HSE06 hybrid DFT predicts that K4Ta3NbO12 (Im-3m) (biaxially strained by -2% in the (111) plane) has a calculated energy band gap of 3.3 eV.
DFT (PBEsol) predicts that TiPtSi (Pnma) has an E_f of -1.1 eV atom⁻¹.
r2SCAN meta-GGA gives Nb6Cr (C2/m) a density of states N(E) averaged over approximately E_F ± 0.2 eV of 1.206 states/eV per atom.
DFT (PBEsol) predicts that CuBSSe (Cc) (biaxially strained by +1.6% in the (100) plane) has a volume of 15 Å³ per atom.